When TiHf₂C₃ (space group P3̄m1, no. 164) is calculated with LAK (remark: doubtful: it includes the strain energy of another functional's geometry), the ΔHf is -1.00 eV/atom.
We ran DFT-PBEsol on AlGa₃AsP₂Sb (space group Amm2, no. 38) and found that its ΔHf is -0.31 eV/atom.
When Ca3AsBr3 (space group Pm-3m) is calculated with DFT (LDA), the ΔHf is -2.07 eV/atom.
We ran revPBE on CoFeSi₄ (space group Imma, no. 74) (remark: doubtful: it includes the strain energy of another functional's geometry) and found that its ΔHf is -0.33 eV/atom.
When CdZn4S5 (space group R3m) is calculated with PET-OMAD-S (machine-learned potential), the ΔHf is -0.77 eV/atom.
When RePdTe₄ (space group P3̄m1, no. 164) is calculated with DFT-r2SCAN (remark: doubtful: it includes the strain energy of another functional's geometry), the ΔHf is 0.01 eV/atom.
We ran RPBE on YSi2NbO8 (space group I-4m2) (remark: doubtful: it includes the strain energy of another functional's geometry) and found that its ΔHf is -2.63 eV/atom.
When MgSrF₄ (space group P4/mmm, no. 123) is calculated with PBE+D3(BJ) (remark: doubtful: it includes the strain energy of another functional's geometry), the ΔHf is -3.59 eV/atom.
We ran MACE-MPA-0 (machine-learned potential) on In2Ga3As5 (space group R3m) and found that its ΔHf is -0.28 eV/atom.
When Ni3Cu3Sn2 (space group R-3m) is calculated with DFT-PBE, the ΔHf is -0.05 eV/atom.
We ran DFT-PBE on Cd₂PbS₃ (space group Cc, no. 9) (Cc configuration) and found that its ΔHf is -0.54 eV/atom.
When Pb2HfSnO6 (space group C2/m) is calculated with DFT-PBE (remark: doubtful: it includes the strain energy of another functional's geometry), the ΔHf is -1.97 eV/atom.